Calculated properties

| crystal | space group | method | remark | E_f [eV per atom] |
|---|---|---|---|---|
| NaAlSbH | R3m | r2SCAN+D3(BJ) | doubtful: it includes the strain energy of another functional's geometry | -0.31 |
| RbNbS2 | P-6m2 | PBEsol | - | -1.25 |
| ZnPtAl5 | #123 | r2SCAN-L | - | -0.29 |
| Hg2Zn6S5Se3 | #156 | r2SCAN | - | -0.74 |
| LaAuS2 | #166 | PET-MAD-S 1.6 (machine-learned potential) | - | -1.55 |
| Rh2Ni4In2BC | #139 | optB86b-vdW | doubtful: it includes the strain energy of another functional's geometry | -0.17 |
| CsBaGaCl6 | #149 | MS-B86bl | - | -1.74 |
| W2CrMo3 | #38 | r2SCAN | doubtful: the reference from which the result counts may be unsound | 0.09 |
| Cs2Li2TiTe4 | #21 | MS2 | doubtful: it includes the strain energy of another functional's geometry | -1.06 |
| CdHg2Zn3Te6 | Pmm2 | PBEsol+D3(BJ) | doubtful: it includes the strain energy of another functional's geometry | -0.20 |
| TiTaMo2 | #216 | PBEsol | - | -0.07 |
| YCo2P2 | #139 | PBEsol | - | -1.14 |
| B4AlP3As2 | R3m | SCAN+rVV10 | doubtful: it includes the strain energy of another functional's geometry | -0.23 |
| Ge2S3Se | #6 | RPA@r2SCAN | - | -0.31 |
| Zn4TeSeCl4 | #12 | r2SCAN+rVV10 | - | -0.92 |
| Na2YScSeS3 | #6 | AM05 | - | -1.85 |
| HfWB2 | #38 | MS-B86bl | - | -0.66 |
| InGa2AlSb4 | I-4 | PBEsol | - | -0.10 |
| Nb2WC2 | #160 | optB88-vdW | - | -0.46 |
| MgHfZnGa | Pmmm | SCAN+rVV10 | - | -0.34 |
| HfZrAu2 | #99 | WC | - | -0.59 |
| V6Al2C | #71 | LDA | doubtful: it includes the strain energy of another functional's geometry | -0.28 |
| Ta10VCr | #12 | PET-OMat-S (machine-learned potential) | - | 0.04 |
| Hg4BrCl5I2 | #42 | PET-OMAD-S+D3(BJ) (machine-learned potential) | doubtful: it relaxed to a cell whose proportions differ from the given one's by over 8% | -0.63 |